DFT results

| crystal | symmetry | system | theory | remark | result |
|---|---|---|---|---|---|
| (001)-oriented ScAu₄ surface | I4/m | 4.0 Å film | DFT-PBEsol | - | density of states N(E) averaged over approximately EF ± 0.2 eV 0.509 states/eV per atom |
| Hf2TiN | Immm | (010) surface, 4.1 Å film | DFT-HSE06 | - | density of states N(E) averaged over approximately EF ± 0.2 eV 0.376 states/eV per atom |
| Fe₄Al₃ | - | (001) thin film, about 10 Å thick ({100} on the underlying cubic axes) | DFT-HSE06 | - | density of states N(E) averaged over approximately EF ± 0.2 eV 0.282 states/eV per atom; electron spin polarization in an energy window around EF -12.39 %; highest spin moment of any atom 2.837 μ_B |
| AuCuIn | I4mm | - | optB88-vdW | - | density of states N(E) averaged over approximately EF ± 0.2 eV 0.286 states/eV per atom; average Fermi velocity 11.44 10⁵ m/s |
| Ga2AsSb | P21 | - | DFT-HSE06 | - | density of states N(E) averaged over approximately EF ± 0.2 eV 0.335 states/eV per atom |
| (100)-oriented CeTiGe surface | P4/nmm | 4.0 Å film | DFT-HSE06 | - | density of states N(E) averaged over approximately EF ± 0.2 eV 0.365 states/eV per atom; electron spin polarization in an energy window around EF -15.52 %; highest spin moment of any atom 0.977 μ_B |
| ScRu2P2 | I4/mmm | - | DFT-r2SCAN | - | density of states N(E) averaged over approximately EF ± 0.2 eV 0.365 states/eV per atom |
| PrCoGe | P4/nmm | - | PBEsol+SOC | - | density of states N(E) averaged over approximately EF ± 0.2 eV 2.486 states/eV per atom; highest spin moment of any atom 1.857 μ_B; largest magnitude of the atomic orbital moment μL 1.350 μ_B |
| VPd | - | (001) thin film, about 12 Å thick, with Co for the outermost Pd | vdW-DF-cx | - | density of states N(E) averaged over approximately EF ± 0.2 eV 1.239 states/eV per atom |
| (100)-oriented ZrCuSiP surface | P4/nmm | 7.1 Å film | DFT (LDA) | - | density of states N(E) averaged over approximately EF ± 0.2 eV 0.468 states/eV per atom |
| MgNbCo₂ | - | (110) thin film, about 9 Å thick | DFT-HSE06 | - | density of states N(E) averaged over approximately EF ± 0.2 eV 0.438 states/eV per atom; electron spin polarization in an energy window around EF -9.43 %; highest spin moment of any atom 1.647 μ_B |
| (110)-oriented UAu₂Al₂ surface | Cmme | 4.3 Å film | DFT-PBEsol | not the ground state | density of states N(E) averaged over approximately EF ± 0.2 eV 1.912 states/eV per atom; electron spin polarization in an energy window around EF 58.18 % |
| (101̄0)-oriented Ca₂Mg₃Ir surface | P6₃/mmc | 5.1 Å film | DFT-r2SCAN | doubtful | density of states N(E) averaged over approximately EF ± 0.2 eV 0.732 states/eV per atom |
| (001)-oriented V₄Rh surface | C2/m | 7.9 Å film | DFT-PBEsol | - | density of states N(E) averaged over approximately EF ± 0.2 eV 1.167 states/eV per atom |
| Ti6Co5Cu | Immm | (001) surface, 18.8 Å film | DFT-r2SCAN | doubtful | density of states N(E) averaged over approximately EF ± 0.2 eV 0.664 states/eV per atom; electron spin polarization in an energy window around EF 27.99 %; highest spin moment of any atom 1.443 μ_B |
| CaMn2Sb2 | P-3m1 | (11-20) surface, 6.3 Å film | DFT-PBEsol | not the ground state | density of states N(E) averaged over approximately EF ± 0.2 eV 0.686 states/eV per atom; electron spin polarization in an energy window around EF -11.63 %; highest spin moment of any atom 2.936 μ_B |
| Mg3La2Zn3 | R3m | (11-20) surface, 12.5 Å film | DFT-HSE06 | - | density of states N(E) averaged over approximately EF ± 0.2 eV 0.479 states/eV per atom |
| MgLaPd2Zn | I-4m2 | (100) surface, 6.0 Å film | DFT-PBEsol | - | density of states N(E) averaged over approximately EF ± 0.2 eV 0.402 states/eV per atom |
| (100)-oriented BaZnInGa₂ surface | Imm2 | 11.3 Å film | r²SCAN+SOC | doubtful | density of states N(E) averaged over approximately EF ± 0.2 eV 0.417 states/eV per atom |
| (100)-oriented Hf₄Se surface | I4̄2d | 12.4 Å film | DFT-PBEsol | - | density of states N(E) averaged over approximately EF ± 0.2 eV 0.775 states/eV per atom |
| (001)-oriented MgScZn₃ surface | Cmcm | 6.5 Å film | DFT-PBEsol | doubtful | density of states N(E) averaged over approximately EF ± 0.2 eV 0.789 states/eV per atom |
| Hf₂PtAu | - | (001) thin film, about 13 Å thick (on the ordered crystal's own axes), with Zr for the outermost Hf | optB88-vdW | - | density of states N(E) averaged over approximately EF ± 0.2 eV 0.805 states/eV per atom |
| HfTiAuCu | P4mm | - | MS0 | - | density of states N(E) averaged over approximately EF ± 0.2 eV 0.531 states/eV per atom; average Fermi velocity 4.122 10⁵ m/s |
| (001)-oriented ScPtAl surface | Pnma | 15.0 Å film | r²SCAN+SOC | - | density of states N(E) averaged over approximately EF ± 0.2 eV 0.533 states/eV per atom |
| Ni₄CuAl₃ | P4/mmm | - | mBEEF | - | density of states N(E) averaged over approximately EF ± 0.2 eV 0.452 states/eV per atom |
| (001)-oriented SrMg₄Ag₂ surface | P4₂/mnm | 11.4 Å film | DFT-r2SCAN | doubtful | density of states N(E) averaged over approximately EF ± 0.2 eV 0.441 states/eV per atom |
| (100)-oriented HfGa₂ surface | Cmmm | 5.9 Å film | DFT-PBEsol | - | density of states N(E) averaged over approximately EF ± 0.2 eV 0.571 states/eV per atom |
| (100)-oriented SrAuCuGe₂ surface | I4̄m2 | 10.9 Å film | DFT (LDA) | doubtful | density of states N(E) averaged over approximately EF ± 0.2 eV 0.497 states/eV per atom |
| Pd₃AgZn | C2/m | - | DFT-HSE06 | - | density of states N(E) averaged over approximately EF ± 0.2 eV 0.253 states/eV per atom |
| (110)-oriented MgYNiCu surface | F4̄3m | 6.9 Å film | r²SCAN+rVV10 | - | density of states N(E) averaged over approximately EF ± 0.2 eV 0.677 states/eV per atom |
| (110)-oriented BaSr₂Ca₃ surface | P4/mmm | 13.0 Å film | v2-sregTM | doubtful | density of states N(E) averaged over approximately EF ± 0.2 eV 1.463 states/eV per atom |
| (110)-oriented Mg₃ZnAl surface | C2/m | 16.7 Å film | HISS | - | density of states N(E) averaged over approximately EF ± 0.2 eV 0.352 states/eV per atom |